Calculated properties

- InGaP₂(100) [P4̄m2] [zincblende (110)] with a NaCl(100) [Fm3̄m] overlayer, fit 2: r²SCAN+rVV10 with HSE06 band edges VBO (NaCl − InGaP₂) -3.47 eV, CBO (NaCl − InGaP₂) 1.44 eV
- RbLuS₂(101̄4) [R3̄m] with a KLuS₂(101̄4) [R3̄m] overlayer: r²SCAN+rVV10 with HSE06 band edges VBO (KLuS₂ − RbLuS₂) -0.135 eV, CBO (KLuS₂ − RbLuS₂) -0.0855 eV
- I41/amd Sn(100) on I4/mmm NbPd3(001): r²SCAN+rVV10 work of interfacial separation 3.00 J/m2, minimum distance across the interface d_min 2.67 Å, ΔΦ (Sn relative to NbPd₃) -0.672 eV
- Amm2 KNbO3(010) on Fm-3m Mg2Ge(111): r²SCAN+rVV10 with HSE06 band edges VBO (KNbO₃ − Mg₂Ge) -3.62 eV, CBO (KNbO₃ − Mg₂Ge) -0.747 eV
- TaNb2VTe8 [R3m]: r²SCAN+rVV10 V/N 27.2 Å^3/atom
- Pmc21 AlGaN2(100) [wurtzite (11-20)] on Fd-3m MgSc2S4(100): r²SCAN+rVV10 work of interfacial separation 1.02 J/m2, minimum distance across the interface d_min 2.03 Å, interfacial dipole -0.583 eV
- BiOCl/PtS₂ bilayer: r²SCAN+rVV10 with HSE06 band edges (remark: this method failed a lab check: barrier for holes) VBO (PtS₂ − BiOCl) 1.30 eV
- Cc Cu2SiS3(010) on Pm-3m K3AuO(110): r²SCAN+rVV10 with HSE06 band edges VBO (Cu₂SiS₃ − K₃AuO) -0.872 eV, CBO (Cu₂SiS₃ − K₃AuO) 0.227 eV
- Pt(111) in contact with CdF₂(111): r²SCAN+rVV10 with HSE06 band edges φ_Bn 1.36 eV
- ScRh₃(110) [Pm3̄m] grown on CuAlS₂(101) [I4̄2d]: r²SCAN+rVV10 (remark: this method failed a lab check: work of separation) work of interfacial separation 2.11 J/m2
- Rh(111) in contact with polar orthorhombic hafnia-type ZrO₂(100): r²SCAN+rVV10 with HSE06 band edges φ_Bn 1.95 eV
- BiTeCl/PbI₂ bilayer: HSE06 with r²SCAN's spin-orbit shift computed band gap of PbI₂ 2.54 eV, computed band gap of BiTeCl 1.54 eV